Simulation summary

Co_3 adsorbed on pristine β-Si3N4(0001), lowest-energy geometry found, no chemical reaction with the support by r²SCAN+rVV10 (remark: this method missed its lab check; a much lower form may have been missed; the surface is metastable, as it has a lower form; the reference is hcp Co, though this method puts fcc lower) → ΔE per atom relative to bulk metal 0.35 eV
6-atom Mo nucleus on an Al(111) substrate by r²SCAN+rVV10 (remark: this method missed its lab check; reactions weren't searched for, so a lower one may exist) → relative energy of the surface-bond-cleaving geometry versus the lowest-lying intact geometry -6.08 eV
phosphosilicate glass with one P to eight Si (modelled as Si32P4O74), one Ne atom, at one cell's bottleneck, in a ring of 9 Si, 1 P and 10 O atoms, centred 2.15 Å from the nearest atom of the undisturbed glass, closest contact Ne to O 2.46 Å by r²SCAN on r²SCAN+rVV10 geometries (remark: not checked against measurements; the glass is a bond-switching model) → permeation activation energy EP (maximum along the most favorable pathway through the glass, measured from the free gas) 0.37 eV, migration energy Em (deepest site to the peak of the lowest-barrier path across the glass) 0.43 eV
aqueous [IrCl4(H2O)2]⁻, octahedral, singlet by B3LYP-D4/C-PCM with no outer waters → minimum Ir–Cl bond length 2.352 Å, longest bonded Ir–Cl distance 2.394 Å, length of the Ir–O(aqua) bond 2.137 Å